- monoclinic Ac$_{2}$VN$_{3}$ [C2/c]: r2SCAN N 2p electron count per atom (filled states) 3.9, occupied N 2p band center relative to the Fermi level -3.99 eV
- Ba8PdAs2 [C2/m]: r2SCAN As 4p electron count per atom (filled states) 5.0, occupied As 4p band center relative to the Fermi level -2.13 eV
- triclinic C$_{20}$H$_{40}$Ag$_{2}$N$_{2}$O$_{6}$S$_{8}$ [P$\bar{1}$]: r2SCAN+rVV10 Ag 4d electron count per atom (filled states) 9.9, Ag 4d-band center vs. VBM (occupied states) -2.72 eV, C 2p electron count per atom (filled states) 3.0, C 2p-band center vs. VBM (occupied states) -5.71 eV, O 2p electron count per atom (filled states) 4.5, O 2p-band center vs. VBM (occupied states) -3.59 eV
- orthorhombic Ba$_{5}$As$_{2}$O$_{2}$ [Fmmm]: r2SCAN+rVV10 O 2p electron count per atom (filled states) 5.3, O 2p-band center vs. VBM (occupied states) -2.66 eV